Calculated properties

Calculations on the gas-phase silyl-transfer TS leading from the reactants SiH2Cl2 and Si2H6 to the products SiH3SiH2Cl and SiH3Cl (singlet path) with ωB97X-D3(BJ) yield a Si-Cl distance (forming bond) of 2.50 Å and a Si-Cl Mayer bond order (forming bond) of 0.45.